First-principles data

formula	case	functional	computed E_g^dir [eV]	lab value
(101̄0)-oriented 4H-silicon carbide surface	8.0 Å film, hydrogen-capped	PBEsol	2.631	bulk SiC (cubic, F-43m): smallest direct gap 6.0 eV (300 K)